DFT results

Compound & Symmetry & Theory & Result \\
\hline
Pt$_{2}$TiMgSr & I-4m2 & HSE06 hybrid DFT & elastic constant C$_{33}$ 140.4 GPa; elastic constant C$_{44}$ 24.34 GPa; Poisson's ratio from the Hill-averaged bulk and shear moduli 0.354; speed of sound (longitudinal, polycrystalline) 3.892 km/s; isotropic aggregate V$_{S}$ 1.848 km/s; θ$_{D}$ from elastic constants 223.9 K \\
Ti$_{5}$S$_{4}$ & I4/m & DFT (PBEsol) & elastic constant C$_{33}$ 206.1 GPa; elastic constant C$_{44}$ 75.10 GPa; Poisson's ratio from the Hill-averaged bulk and shear moduli 0.276; speed of sound (longitudinal, polycrystalline) 6.472 km/s; isotropic aggregate V$_{S}$ 3.602 km/s; θ$_{D}$ from elastic constants 475.0 K \\
Bi$_{2}$Pt$_{2}$Pd & R-3m & DFT (PBEsol) & elastic constant C$_{33}$ 174.3 GPa; elastic constant C$_{44}$ 46.53 GPa; Poisson's ratio from the Hill-averaged bulk and shear moduli 0.393; speed of sound (longitudinal, polycrystalline) 3.391 km/s; isotropic aggregate V$_{S}$ 1.423 km/s; θ$_{D}$ from elastic constants 173.9 K \\
AgPt$_{4}$Pd$_{4}$ & I4/mmm & DFT (PBEsol) & elastic constant C$_{33}$ 290.4 GPa; elastic constant C$_{44}$ 101.5 GPa; maximum zone-centre vibrational frequency of the computational cell 198.3 1/cm; formation energy referenced to the I4/mmm phases of Pt$_{8}$Ag and Pd$_{8}$Ag -24.87 meV atom⁻¹; Poisson's ratio from the Hill-averaged bulk and shear moduli 0.357; speed of sound (longitudinal, polycrystalline) 4.471 km/s \\
TiW5Sb2 & P-4m2 & DFT (PBEsol) & elastic constant C$_{33}$ 419.4 GPa; elastic constant C$_{44}$ 94.48 GPa; Poisson's ratio from the Hill-averaged bulk and shear moduli 0.304; speed of sound (longitudinal, polycrystalline) 5.032 km/s; isotropic aggregate V$_{S}$ 2.669 km/s; θ$_{D}$ from elastic constants 349.5 K \\
ScZrO & P4/nmm & DFT (PBEsol) & elastic constant C$_{33}$ 190.9 GPa; elastic constant C$_{44}$ 74.79 GPa; direction-averaged Drude plasma frequency 4.105 eV; Drude plasma frequency for light polarized in the basal plane 3.730 eV; free-carrier plasma energy in the c direction 4.767 eV; orientation-averaged ρλ product 11.58 10⁻¹⁶ Ω m² \\
TaBiCaBaO$_{6}$ & R3 & DFT (PBEsol) & elastic constant C$_{33}$ 154.2 GPa; elastic constant C$_{44}$ 47.61 GPa; Poisson's ratio from the Hill-averaged bulk and shear moduli 0.307; speed of sound (longitudinal, polycrystalline) 5.032 km/s; isotropic aggregate V$_{S}$ 2.656 km/s; θ$_{D}$ from elastic constants 359.9 K \\
MoNb$_{2}$TiN$_{4}$ & P3m1 & DFT (PBEsol) & elastic constant C$_{33}$ 782.4 GPa; elastic constant C$_{44}$ 231.9 GPa; Poisson's ratio from the Hill-averaged bulk and shear moduli 0.231; speed of sound (longitudinal, polycrystalline) 8.857 km/s; isotropic aggregate V$_{S}$ 5.240 km/s; θ$_{D}$ from elastic constants 798.0 K \\
Al$_{4}$CuPtRh$_{2}$ & R-3m & HSE06 hybrid DFT & elastic constant C$_{33}$ 337.2 GPa; elastic constant C$_{44}$ 60.88 GPa; Poisson's ratio from the Hill-averaged bulk and shear moduli 0.324; speed of sound (longitudinal, polycrystalline) 5.724 km/s; isotropic aggregate V$_{S}$ 2.921 km/s; θ$_{D}$ from elastic constants 410.3 K \\
AlGa$_{3}$N$_{3}$P & P3m1 & DFT (PBEsol) & elastic constant C$_{33}$ 297.9 GPa; elastic constant C$_{44}$ 66.20 GPa; Poisson's ratio from the Hill-averaged bulk and shear moduli 0.271; Vickers hardness predicted by an empirical model 11.95 GPa; speed of sound (longitudinal, polycrystalline) 7.148 km/s; isotropic aggregate V$_{S}$ 4.008 km/s \\
NiRu$_{5}$ & P4/mmm & HSE06 hybrid DFT & elastic constant C$_{33}$ 456.6 GPa; elastic constant C$_{44}$ 245.9 GPa; Poisson's ratio from the Hill-averaged bulk and shear moduli 0.256; speed of sound (longitudinal, polycrystalline) 6.906 km/s; isotropic aggregate V$_{S}$ 3.957 km/s; θ$_{D}$ from elastic constants 558.9 K \\
Mn$_{3}$V$_{2}$ & I4/mmm & DFT (PBEsol) & elastic constant C$_{33}$ 495.8 GPa; elastic constant C$_{44}$ 96.22 GPa; Poisson's ratio from the Hill-averaged bulk and shear moduli 0.305; speed of sound (longitudinal, polycrystalline) 7.406 km/s; isotropic aggregate V$_{S}$ 3.923 km/s; θ$_{D}$ from elastic constants 582.8 K \\
MnV$_{3}$Ti$_{2}$ & R-3m & DFT (PBEsol) & elastic constant C$_{33}$ 262.5 GPa; elastic constant C$_{44}$ 50.10 GPa; Poisson's ratio from the Hill-averaged bulk and shear moduli 0.373; speed of sound (longitudinal, polycrystalline) 6.385 km/s; isotropic aggregate V$_{S}$ 2.877 km/s; θ$_{D}$ from elastic constants 402.6 K \\
Bi$_{2}$SnZn & I-42d & DFT (PBEsol) & elastic constant C$_{33}$ 55.51 GPa; elastic constant C$_{44}$ 20.62 GPa; Poisson's ratio from the Hill-averaged bulk and shear moduli 0.326; speed of sound (longitudinal, polycrystalline) 2.885 km/s; isotropic aggregate V$_{S}$ 1.466 km/s; θ$_{D}$ from elastic constants 150.8 K \\
Au$_{2}$BaSi$_{2}$ & I4/mmm & DFT (PBEsol) & elastic constant C$_{33}$ 142.2 GPa; elastic constant C$_{44}$ 59.52 GPa; Poisson's ratio from the Hill-averaged bulk and shear moduli 0.289; speed of sound (longitudinal, polycrystalline) 3.980 km/s; isotropic aggregate V$_{S}$ 2.167 km/s; θ$_{D}$ from elastic constants 262.5 K \\
MgLa2Y & I-4m2 & DFT (PBEsol) & elastic constant C$_{33}$ 53.48 GPa; elastic constant C$_{44}$ 26.44 GPa; direction-averaged Drude plasma frequency 3.311 eV; Drude plasma frequency for light polarized in the basal plane 3.368 eV; free-carrier plasma energy in the c direction 3.195 eV; orientation-averaged ρλ product 14.16 10⁻¹⁶ Ω m² \\